DFT results

Crystal  Method  h_Mo above the clean-surface top atomic plane [Å]  Mo offset from the lattice site [Å]  Shortest Mo–Si distance [Å]  Shortest Mo–W distance [Å]  Bader charge on Mo [e]  Maximum relaxation distance of any host atom [Å]
Si-terminated (112) slab of tetragonal WSi2 with Mo substituted at one Si site 0.5 Å below the surface  rev-vdW-DF2  -0.02  0.56  2.44  2.67  0.17  0.38